Calculated properties

ordered AlAs0.2Sb0.8 (space group Cm) | GGA-PBEsol | lowest q = 0 optical phonon frequency ν_opt (minus sign if imaginary): 56.72 1/cm
Cd4SSeTe2 (space group R3m), +1% biaxial (0001) strain at constant perpendicular cell length | GGA-PBEsol | lowest q = 0 optical phonon frequency ν_opt (minus sign if imaginary): 24.65 1/cm
V2H (space group C222) | GGA-PBEsol | lowest q = 0 optical phonon frequency ν_opt (minus sign if imaginary): 207.8 1/cm | electron-phonon coupling strength λ: 0.444 | average distance an electron travels between collisions at 300 K: 5.611 nm
ordered CdS0.5Te0.5 (space group Pmn2_1), external pressure of 1.5 GPa | r²SCAN | lowest q = 0 optical phonon frequency ν_opt (minus sign if imaginary): 30.39 1/cm
La2SrSe2F4 (space group I4/mmm), in the SrLa2S2F4 lattice | SevenNet-0+D3(BJ) (machine-learned potential) | lowest q = 0 optical phonon frequency ν_opt (minus sign if imaginary): 63.72 1/cm
BiCuBa (space group P-6m2) | LDA | lowest q = 0 optical phonon frequency ν_opt (minus sign if imaginary): 75.30 1/cm
Al2Cu3Ag (space group Cmmm) | SevenNet-0 (machine-learned potential) | lowest q = 0 optical phonon frequency ν_opt (minus sign if imaginary): 88.77 1/cm
ordered Si0.5Ge0.5 (space group P6_3mc) | GGA-PBEsol | lowest q = 0 optical phonon frequency ν_opt (minus sign if imaginary): 60.87 1/cm | Tr(κ_L)/3 at 300 K: 85.98 W m-1 K-1 | in-plane (⊥ c) lattice thermal conductivity at 300 K: 90.38 W m-1 K-1 | κ_L along the c axis at 300 K: 77.19 W m-1 K-1 | average κ_L at 300 K (isotopically pure): 112.2 W m-1 K-1
ZnS (space group R3m), +4.5% biaxial strain in the (0001) plane, other dimensions held | r²SCAN | lowest q = 0 optical phonon frequency ν_opt (minus sign if imaginary): 59.25 1/cm
antiperovskite InLa3O (space group Pm-3m), external pressure of 0.5 GPa | MACE-MPA-0 (machine-learned potential) | lowest q = 0 optical phonon frequency ν_opt (minus sign if imaginary): 64.72 1/cm
CsCl-type RuSi (space group Pm-3m), [111] axis strained by -3.6%, remaining dimensions unchanged | HSE | lowest q = 0 optical phonon frequency ν_opt (minus sign if imaginary): 228.8 1/cm
RbHI2 (space group I4/mcm), in the CsHI2 lattice | MACE-MPA-0 (machine-learned potential) | lowest q = 0 optical phonon frequency ν_opt (minus sign if imaginary): 13.00 1/cm